Computed values

Compound  Space group  Functional  Result
K6Na2MnW6O24·12H2O  R-3m  r²SCAN+U shifted to the HSE06 gap  refractive index at 589 nm (across c) 1.77; refractive index at 589 nm (along c) 1.76
Ba7Se5S  Cmcm  r²SCAN+rVV10  magnetisation 0.024 T; spin polarisation at Fermi level -6 %
trigonal PbYInCl6  P-31c, #163  r²SCAN+rVV10  field gradient Vzz (Pb) 5.80 ×10²¹ V/m²; field gradient's asymmetry (Pb) 0.00; field gradient Vzz (Y) 0.55 ×10²¹ V/m²; field gradient's asymmetry (Y) 0.00; field gradient Vzz (In) 1.00 ×10²¹ V/m²; field gradient's asymmetry (In) 0.00
Ag4AuBr5  R3m  r²SCAN+rVV10 shifted to the HSE06 gap  refractive index at long wavelengths 2.25; electronic permittivity 5.06; refractive index at 589 nm 2.05; birefringence at long wavelengths 0.356; birefringence at 589 nm 0.081; onset of direct absorption at 1 per μm 1.17 eV
monoclinic Ag5PSe6  C2/m, #12  r²SCAN  resistivity times mean free path along worst axis 32.7 ×10⁻¹⁶ Ω m²
Sr2AgSb  Fm-3m  r²SCAN+rVV10  mean electron effective mass 0.17 m_e
tetragonal Pd6GaBi  P4/mmm, #123  r²SCAN  field gradient Vzz (Ga) -0.40 ×10²¹ V/m²; field gradient's asymmetry (Ga) 0.00; quadrupole coupling size (Ga) 1.67 MHz; highest NQR line (Ga) 0.833 MHz; field gradient Vzz (Bi) 6.18 ×10²¹ V/m²; field gradient's asymmetry (Bi) 0.00
rhombohedral CuAu4Zn2Ge  R-3m, #166  r²SCAN  elastic constant (C11) 166 GPa; elastic constant (C12) 122 GPa; elastic constant (C13) 95.6 GPa; elastic constant (C33) 103 GPa; elastic constant (C44) 11.6 GPa; elastic constant (C14) -16.0 GPa
Ag3MnBr6Cl2  C2/m  r²SCAN+U+rVV10  net magnetic moment 0.0 μB/atom
La3Ga3Ge2  Cmcm  r²SCAN  mean Bader basin volume (La) 24.8 Å³; mean Bader basin volume (Ga) 23.9 Å³; mean Bader basin volume (Ge) 26.5 Å³
tetragonal Y5Mg4Al4  I4/m, #87  r²SCAN  quadrupole coupling size (Al) 3.97 MHz; highest NQR line (Al) 1.13 MHz
monoclinic ZrMoSb4  Cm, #8  r²SCAN  reflectance (450 nm) 51 %; reflectance (550 nm) 51 %; reflectance (633 nm) 52 %; reflectance (650 nm) 52 %